We ran PET-OMat-S (machine-learned potential) on Fe1 Ni6 Pt1 (P4/mmm) (shear strain of +2.4% between the [110] and [001] directions) and found that its energy relative to the unstrained cell is 2.487 meV/atom and its shear stress is 2.884 GPa.
When O4 Ti1 W1 (Cmmm) ([100] axis strained uniaxially by +1.5%) is calculated with PET-OMAD-S (machine-learned potential), the energy relative to the unstrained cell is 3.731 meV/atom and the uniaxial stress, positive in tension is 7.317 GPa.
When N5 Sc4 Y1 (R3̄m) ([0001] axis strained uniaxially by +0.5%) is calculated with MACE-MPA-0+D3(BJ) (machine-learned potential), the energy relative to the unstrained cell is 0.366 meV/atom and the uniaxial stress, positive in tension is 1.977 GPa.
We ran PET-MAD-S 1.6+D3(BJ) (machine-learned potential) on In4Se3S (P3m1) (+1.5% biaxial strain in the (0001) plane) and found that its energy relative to the unstrained cell is 3.420 meV/atom and its mean in-plane stress, positive in tension is 1.232 GPa.